According to PBEsol, the RuNi2Cu2 (11-20) surface (R-3m) (8.9 Å slab) has a mean distance to the nearest neighbour of 2.436 Å, a distance between the film's outermost nuclei of 7.560 Å and a shortest distance between two atoms of 2.401 Å.
According to r2SCAN, an In dopant on a Cu site in L12 PdCu3 (Pm-3m) (1 out of 24) has a lattice constant a of 3.698 Å, a mean distance from the doped site to its 12 nearest neighbours of 2.686 Å and a change in volume per atom of 2.116 %.
According to LDA, the fcc Ni (111) surface (12.0 Å slab) has a work function of 5.47 eV. Experiment gives it a work function of 5.22 eV (fcc, single crystal, (111) face, thermionic emission).
According to MACE-MPA-0+D3(BJ) (machine-learned potential), TiS3 (Cmcm) has a formation energy of -1.13 eV per atom.
According to PBEsol, a Ti dopant on a Hf site in HfZrZn4 (F-43m) (1 out of 4) has a density of states within about 0.4 eV of the Fermi level of 0.752 states/eV per atom, a spin polarisation near the Fermi level of -6.56 %, a net spin moment of the cell of 6.206 μB and a largest spin moment on one atom of 0.975 μB.
At the PBEsol level, Sn substituting for Zr (next to 3 C) in Zr3AlCN (P-3m1) (1 in 18) shows a substitution energy of 3.26 eV.
According to r2SCAN+SOC, a neutral Ti vacancy (site 1 of 2) in Ti3NbRu4 (P4/mmm) (periodic cell with 32 atoms) (remark: doubtful) has a density of states within about 0.4 eV of the Fermi level of 0.348 states/eV per atom.
At the HSE06 level, Cu2Zn3 (Fdd2) shows a density of states within about 0.4 eV of the Fermi level of 0.163 states/eV per atom.